First-principles data

* Au4SrAs4 (I4/m, #87): r²SCAN+SOC density of states within about 0.2 eV of the Fermi level 0.213 states/eV per atom
* Ga3InPNSb2 (Pmm2, #25): r²SCAN-L density of states within about 0.2 eV of the Fermi level 0.172 states/eV per atom
* Ni4Hg3Si (P4/mmm, #123), at p = 9 GPa: optB88-vdW density of states within about 0.2 eV of the Fermi level 0.436 states/eV per atom
* La4SbAs2Te (P2/m, #10): GGA-PBEsol density of states within about 0.2 eV of the Fermi level 0.320 states/eV per atom, shear modulus (Hill average) 36.75 GPa, Young's modulus (Hill average) 92.98 GPa, Poisson's ratio (Hill average) 0.265, longitudinal speed of sound in a polycrystal 4.220 km/s, transverse speed of sound in a polycrystal 2.386 km/s
* InV3 (P63/mmc, #194): r²SCAN+rVV10 (remark: doubtful: the average over energy may be far from the value at the Fermi level itself, and can even change the other way) density of states within about 0.2 eV of the Fermi level 1.264 states/eV per atom
* GaIn2P2As (I4mm, #107): LDA density of states within about 0.2 eV of the Fermi level 0.516 states/eV per atom
* Pb4CuSe2Te3 (I4mm): r²SCAN density of states within about 0.2 eV of the Fermi level 0.474 states/eV per atom
* Ni4Pt3Co (Imm2, #44), +2% biaxial strain parallel to (100): LDA density of states within about 0.2 eV of the Fermi level 1.497 states/eV per atom, spin polarisation near the Fermi level -47.16 %, largest spin moment on one atom 1.789 μB
* NiIr2Si2 (P3m1, #156): GGA-PBEsol density of states within about 0.2 eV of the Fermi level 0.700 states/eV per atom
* Cu5Ni4Ti (P4/mmm, #123), with the lattice vectors of TiNi4Al5: mBEEF (remark: doubtful: the cells may be in different spin or electronic states, so their differences needn't come from the stated change) density of states within about 0.2 eV of the Fermi level 0.755 states/eV per atom
* VCr2CoRh4 (I4/mmm), at 3 GPa: SOGGA11 density of states within about 0.2 eV of the Fermi level 1.178 states/eV per atom, spin polarisation near the Fermi level 28.62 %, largest spin moment on one atom 0.934 μB
* VO2 (Fm-3m, #225), with the lattice vectors of WO2: WC density of states within about 0.2 eV of the Fermi level 0.835 states/eV per atom, mean Fermi velocity 1.191 10⁵ m/s, spin polarisation near the Fermi level 99.98 %, largest spin moment on one atom 1.050 μB
* RuTe5 (Cmmm): GGA-PBEsol (remark: doubtful) density of states within about 0.2 eV of the Fermi level 0.606 states/eV per atom
* YGe3 (Cmcm), +1% biaxial strain in the (100) plane: GGA-PBEsol density of states within about 0.2 eV of the Fermi level 0.318 states/eV per atom, energy relative to the unstrained cell 1.892 meV/atom, mean in-plane stress, positive in tension 1.503 GPa
* TiSi3NbC5 (P3m1), +1% uniaxial strain along [0001]: GGA-PBEsol density of states within about 0.2 eV of the Fermi level 0.314 states/eV per atom, energy relative to the unstrained cell 1.066 meV/atom, uniaxial stress, positive in tension 3.246 GPa
* Bi2SnHg (Fm-3m, #225): r²SCAN (remark: doubtful) density of states within about 0.2 eV of the Fermi level 0.638 states/eV per atom, mean Fermi velocity 8.574 10⁵ m/s
* Ba2LaIrO6 (C2/m), +1% biaxial strain in the (001) plane: r²SCAN density of states within about 0.2 eV of the Fermi level 0.359 states/eV per atom, spin polarisation near the Fermi level -100 %, largest spin moment on one atom 1.202 μB, energy relative to the unstrained cell 1.229 meV/atom, mean in-plane stress, positive in tension 1.386 GPa
* Ga3Pd2RhLa3 (P-62m, #189): HSE06 density of states within about 0.2 eV of the Fermi level 0.444 states/eV per atom
* C54 TiGe2 (Fddd), +1% uniaxial strain along [100]: HISS+SOC density of states within about 0.2 eV of the Fermi level 0.247 states/eV per atom, energy relative to the unstrained cell 1.027 meV/atom, uniaxial stress, positive in tension 2.228 GPa
* InCu4Mg3 (I4/mmm, #139): r²SCAN+SOC density of states within about 0.2 eV of the Fermi level 0.223 states/eV per atom
* WGaP (C2), +4.5% biaxial strain in the (001) plane: GGA-PBEsol (remark: doubtful: it relaxed to a cell whose proportions differ from the given one's by over 8%) density of states within about 0.2 eV of the Fermi level 0.286 states/eV per atom, energy relative to the unstrained cell 42.19 meV/atom, mean in-plane stress, positive in tension 10.26 GPa
* ordered Ba0.5Ca0.5Mn2P2 (Pm, #6): GGA-PBEsol (remark: doubtful) density of states within about 0.2 eV of the Fermi level 0.757 states/eV per atom, spin polarisation near the Fermi level -17.83 %, largest spin moment on one atom 2.035 μB
* SnGaYSi (P4/mmm, #123), with the lattice vectors of YGaSiGe: HISS+SOC (remark: doubtful: the k-mesh, or the interpolation on it, may be too coarse) density of states within about 0.2 eV of the Fermi level 0.395 states/eV per atom
* η-Sn4Au (Ccce, #68), shear strain of +5.4% between the [001] and [100] directions: revTPSS density of states within about 0.2 eV of the Fermi level 0.449 states/eV per atom
* Pd3Ni5 (Cmmm): GGA-PBEsol density of states within about 0.2 eV of the Fermi level 1.628 states/eV per atom, spin polarisation near the Fermi level -77.79 %, largest spin moment on one atom 0.765 μB
* CrInFBrCl (Pmm2, #25), spin polarisation off: r²SCAN density of states within about 0.2 eV of the Fermi level 1.153 states/eV per atom, energy relative to the ferromagnetic start 3006 meV per Cr atom
* PdCo2Pt (P3m1, #156), with the lattice vectors of FeCo2Pd: HSE06 density of states within about 0.2 eV of the Fermi level 0.539 states/eV per atom, spin polarisation near the Fermi level -56.70 %, largest spin moment on one atom 2.145 μB
* W3Ru3AgAl (Pmm2): WC density of states within about 0.2 eV of the Fermi level 0.952 states/eV per atom
* LiHg9 (Pmmm, #47), with the lattice vectors of Ag9Li: HISS (remark: doubtful) density of states within about 0.2 eV of the Fermi level 0.258 states/eV per atom
* Pd4Mo (I4/mmm, #139): PBEsol+D3(BJ)-ATM density of states within about 0.2 eV of the Fermi level 1.021 states/eV per atom
* Al2Cu3AgIr2 (R3m, #160), -1% biaxial strain parallel to (0001): optB88-vdW density of states within about 0.2 eV of the Fermi level 0.432 states/eV per atom
* Ir2NiCuAl6 (Amm2), at 10 GPa: BEEF-vdW density of states within about 0.2 eV of the Fermi level 0.317 states/eV per atom